Simulation summary

- B2 RhGa: r2SCAN+rVV10 net magnetization 0.00 μB/atom